Computed values

Sn$_{2}$SeTe (space group R$\bar{3}$m, #166) by optB88-vdW => elastic tensor component C$_{44}$ 44.80 GPa, isotropic Poisson ratio (VRH) 0.245, polycrystalline longitudinal sound velocity 3.718 km s⁻¹, isotropic aggregate V$_{S}$ 2.162 km s⁻¹, Θ$_{D}$ (elastic) 229.2 K
ScGa$_{2}$AlN$_{4}$ (space group P$\bar{4}$2m, #111) by PET-OMat-S (machine-learned potential) => elastic tensor component C$_{44}$ 100.9 GPa